Simulation summary

Formula	Symmetry	System	Functional	Remark	Work function [eV]
Ag1 Al3	P4/nmm, tetragonal	(100) surface, d_slab = 5.7 Å	GGA-PBEsol	-	4.2
Co1 Pt2	I4₁/amd, tetragonal	(110) surface, d_slab = 6.7 Å	GGA-PBEsol	-	5.0
Ag1 Gd1 Si1	P6̄2m, hexagonal	(101̄0) surface, d_slab = 12.1 Å	r²SCAN	doubtful: the k-mesh, or the interpolation on it, may be too coarse	2.8
Ge2 Ni2 Sr1	I4/mmm, tetragonal	(101) surface, d_slab = 11.5 Å	r²SCAN	-	4.4
Au2 In1	-	(101) film, thickness ≈ 9 Å, Sn substituted for the outermost In	r²SCAN	-	4.6
Bi3InSb2Te9	-	Sn substituting for Sb (site 2 of 2) in a sheet, 1 in 4	r²SCAN	doubtful	5.2
TaRuCo2	I4/mmm	(100) surface, 9.2 Å film	HSE	-	4.4
Cu1 Ge2 Pd1 Sr1	I4̄m2, tetragonal	(100) surface, d_slab = 4.3 Å	HSE	-	3.5